Computed values

Formula  Symmetry  Case  Functional  Calculated energy band gap [eV]  experiment
Sr3Zn4Si2  C2/m  at 6 GPa  r2SCAN meta-GGA  0.00  -
HgCl2  Pnma  +1.5% biaxial strain in the (100) plane  HSE06+D3  4.41  unstrained HgCl2 (Pnma): band gap 4.4 eV